DFT results

compound	symmetry	functional	electron effective mass m* [m0]
K₂TeI₆	R-3	optB88-vdW	0.73